DFT results

At the ωB97M-V//ωB97X-D3(BJ) level, the gas-phase dissociative electron attachment e⁻ + RhCp(CO)(NMe3) → Rh(CO)(NMe3) + Cp⁻ (remark: not checked against measurements) shows a minimum energy thermochemically required for the reaction at 0 K of 1.19 eV.
According to ωB97M-V//ωB97X-D3(BJ), F⁻ production by DEA to gas-phase HfF<sub>4</sub> with HfF<sub>3</sub> as the neutral fragment (remark: not checked against measurements) has a minimum energy thermochemically required for the reaction at 0 K of 3.60 eV.
According to ωB97M-V//ωB97X-D3(BJ), the reaction RuF(NH2)(g) + e⁻ → Ru(NH2)⁺(g) + F⁻(g) + e⁻ (remark: not checked against measurements) has a minimum energy thermochemically required for the reaction at 0 K of 8.90 eV.
At the PBE0-D3(BJ)//ωB97X-D3(BJ) level, the gas-phase DEA channel CoF(NH<sub>2</sub>) + e⁻ → CoF + NH<sub>2</sub>⁻ (remark: not checked against measurements; a ground state's spin is unsure) shows a minimum energy thermochemically required for the reaction at 0 K of 2.99 eV.
According to B2GP-PLYP-D3(BJ)//ωB97X-D3(BJ), the gas-phase dissociative electron attachment e⁻ + InMe(NMe3) → In(NMe3)⁻ + CH3 (remark: not checked against measurements) has a minimum energy thermochemically required for the reaction at 0 K of 2.25 eV.
According to r2SCAN-D4//ωB97X-D3(BJ), the gas-phase dissociative electron attachment e⁻ + AlH(SMe) → Al(SMe) + H⁻ (remark: not checked against measurements) has a minimum energy thermochemically required for the reaction at 0 K of 1.36 eV.
At the CCSD(T)//ωB97X-D3(BJ) level, the gas-phase dissociative ionization e⁻ + W(OMe) → W + OCH3⁺ (rearranged) + 2 e⁻ (remark: not checked against measurements; includes a large, rough spin-orbit shift; a ground state's spin is unsure) shows a minimum energy thermochemically required for the reaction at 0 K of 11.19 eV.
At the CCSD(T)//ωB97X-D3(BJ) level, the gas-phase dissociative electron attachment e⁻ + Pd(allyl) → Pd + allyl⁻ (remark: not checked against measurements) shows a minimum energy thermochemically required for the reaction at 0 K of 1.29 eV.